Computed values

compound  space group  system  method  remark  result
gas-phase dissociation InMe3(OMe2) → InMe3 + Me2O  -  -  CCSD(T)//ωB97X-D3(BJ)  not checked against measurements  bond dissociation energy at 0 K 0.58 eV
β-Si3N4 (0001) surface without adsorbates  -  C atom (in C5MoO5; bonded to O and Mo, and to N of the surface; C-O 1.35 Å, C-Mo 2.46 Å, C-surface N 1.33 Å) of reacted Mo(CO)6 (split into C5MoO5 (on N and Si) and CO (on N and Si)), at a coverage of 0.67/nm²  HSE06 ΔSCF on r2SCAN+rVV10 geometries  not checked against measurements; the surface is metastable, as it has a lower form; other products may be lower; less sure, as electrons probably drifted into a level that the hole pulls down  core-level C 1s binding-energy shift (relative to C bonded to O and Mo in gaseous hexacarbonylmolybdenum) -1.02 eV
a-HfO2 (6.7 OH/nm²)  -  adsorbed product of the step O-H* + AlCl3 → O-AlCl2* + HCl, at a coverage of 0.84/nm²  r2SCAN on r2SCAN+rVV10 geometries  one small patch, and a learned potential made the glass; the product may have lower forms  shift of the vacuum level by the adsorbate (relative to the adsorbate-free surface) 0.95 eV
As dangling bond (backed by one As, one Ga and one In) with added OH near the interface of Al2O3 on As-terminated In0.5Ga0.5As(001)  -  1.3 Å into In0.5Ga0.5As from its As-terminated (001) underside, which forms interface 2 with Al2O3  hybrid DFT (HSE06)  one site in one model; the site was built around H, so may be tight; a lower structure may be missing; the passivant also bonds to other atoms; not checked against measurements  binding energy (positive if bound) relative to a free OH radical (charge 0 before and after) 3.26 eV; binding energy (positive if bound) relative to a free OH radical (Fermi level at the VBM of In0.5Ga0.5As) 3.10 eV
oxygen vacancy in amorphous In–Ga–Zn–O (In:Ga:Zn = 5:1:3)  -  mean over samples  HISS + transition-state theory with r2SCAN prefactors  a learned potential made the glass; not checked against measurements  log10 of the defect's diffusivity in cm²/s (charge +2, at 100 °C) -22.3; log10 of the defect's diffusivity in cm²/s (charge +2, at 200 °C) -17.8
zinc-blende Si0.5Ge0.5  F-43m, no. 216  pair made of a substitutional phosphorus impurity at the germanium site and an oxygen interstitial defect, an ordered alloy, charge -1, C2v symmetry, local vibrational mode: the highest of 8, an asymmetric Si-O-Si stretch  DFT (r2SCAN)  -  share of the mode's kinetic energy (on the defect's O) 0.80; share of the mode's kinetic energy (on a Si 1.72 Å from the defect's O, the higher in share of 2 such) 0.10; share of the mode's kinetic energy (on a Si 1.72 Å from the defect's O, the lower in share of 2 such) 0.10; angle of the motion from a ⟨110⟩ direction (for the defect's O) 0 degrees
Hdmap adsorbed on Al/Cu-terminated θ-CuAl2(101)  -  Hdmap: 1-dimethylamino-2-propanol  optB88-vdW//rev-vdW-DF2  the same calculation in rev-vdW-DF2 missed its lab check  adsorption energy (negative if bound) -1.52 eV; formation energy (against CH4(g), H2O(g), NH3(g) and H2(g)) 2.96 eV
reaction Ni(iPr-dad)2* + O* → Ni(CH3CH(CH3)NCHCHNC(CH3)CH3)(iPr-dad)* + OH* on Ni(111)  -  iPr-dad: 1,4-diisopropyl-1,4-diazabutadiene  r2SCAN+rVV10//rev-vdW-DF2  the same calculation in rev-vdW-DF2 missed its lab check; its magnetic state may differ from rev-vdW-DF2's  activation barrier from the separately adsorbed reactants 0.95 eV
hexagonal La2O3(0001) hydroxylated to 10.0 OH groups/nm²  -  C atom (bonded to 3 H and O) of intact adsorbed MeOH, at a coverage of 0.83/nm²  r2SCAN on r2SCAN+rVV10 geometries  one of several forms of this termination; the surface is metastable, as it has a lower form; a bond of the surface opens  Bader charge of C (ground state) 0.45 e
gaseous BCl2(NiPr2)  -  name: dichloro(diisopropylamino)borane  G0W0@ωB97X-D3(BJ)//ωB97X-D3(BJ)  -  binding energy of occupied level 7 (counted from the highest, with levels of like energy grouped) 12.7 eV; binding energy of occupied level 8 (counted from the highest, with levels of like energy grouped) 12.9 eV; binding energy of occupied level 9 (counted from the highest, with levels of like energy grouped) 13.2 eV; binding energy of occupied level 10 (counted from the highest, with levels of like energy grouped) 14.0 eV; binding energy of occupied level 11 (counted from the highest, with levels of like energy grouped) 14.0 eV; binding energy of occupied level 12 (counted from the highest, with levels of like energy grouped) 14.5 eV
single Sn adatom at an A step (with a square microfacet) of Hf(0001)  -  -  DFT-PBEsol  -  distance to the nearest Hf atom (at the step's foot) 2.98 Å; magnitude of its Hirshfeld spin moment (at the step's foot) 0.00 μB
the reaction AlClF2* → AlF2* + Cl* on Al-terminated Ni2Al3(10-11)  -  -  harmonic transition-state theory on r2SCAN+rVV10//rev-vdW-DF2  the same calculation in rev-vdW-DF2 missed its lab check on barriers  log10 of the forward rate constant in s⁻¹ (200 °C) 7.4; log10 of the forward rate constant in s⁻¹ (300 °C) 8.4; log10 of the forward rate constant in s⁻¹ (400 °C) 9.2; log10 of the backward rate constant in s⁻¹ (300 °C, per site at unit coverages) 10.3; log10 of the reaction probability per collision from the gas (300 °C) 0.0
ruthenium monosilicide  Pm-3m, no. 221  Mn_i diffusion  RPBE on r2SCAN geometries  not checked against measurements  migration barrier (in all three dimensions) 0.22 eV; solution energy at the highest saddle (against bulk Mn) 5.88 eV; energy of the true interstitial above the lowest form, where it takes a host atom's site 0.00 eV; migration barrier as a true interstitial, never resting on a host atom's site 0.22 eV
polar orthorhombic (Pca21) ZrO2  -  clamped to the polar phase's (011) plane at +2% biaxial strain, in its own lowest orientation  HSE06 on r2SCAN+rVV10 geometries  not checked against measurements  energy relative to the polar Pca21 film 0.0 meV per formula unit
the intermediate in the aqueous cleavage of the Si-O bond of Si(CH3)2-O in the ring Si(CH3)2O(SiH2O) (a cluster model of a low-k organosilicate) by HF2⁻  -  3 further explicit waters, etchant at 1 mol/L, associative path; at this point: adduct  ωB97M-V/SMD//B3LYP-D4  -  Si-O Wiberg bond order (bond to the leaving group) 0.63; intrinsic atomic orbital charge on the central Si 1.68 e; intrinsic atomic orbital charge on the leaving O -1.00 e; Si-F Wiberg bond order (new bond) 0.42
W/o-ZrO2/W stack in short circuit ((001)-oriented Pca2_1 film, (110)-oriented metal)  -  8 cation planes thick, bcc W strained to fit the film, abrupt single-domain model, polarization counted from cubic fluorite, with 1 O removed for each outermost cation at its top interface, at the top electrode  PBEsol with a finer k-mesh on r2SCAN+rVV10 geometries  the same calculation in r2SCAN+rVV10 missed its lab check; includes any change in the interface's bonding  change in the electron barrier on polarization switching (pointing away from the electrode minus toward it) 0.67 eV